Q: What does HSEsol give for LuCo3 [R-3m]?
A: The V/N is 14 Å^3/atom.

When AgF (Fm-3m) is measured, the formation enthalpy is -204.6 kJ/mol (298 K).
Task: estimate the DFT (LDA) result for rock-salt AgF [Fm-3m].
Answer: enthalpy of formation -0.9 eV/atom

Experimentally, FeCr2O4 (Fd-3m) has a saturation moment per atom of 0.12 μB (spinel, 4 K).
Q: What does rev-vdW-DF2 give for FeCr2O4 [Fd-3m]?
A: The net magnetic moment μ is 0.1 μB/atom.

Q: What does r2SCAN+D3 give for Eu2ZnGe2OS6 [P-421m]?
A: The local spin moment on Eu is 6.79 Bohr magnetons.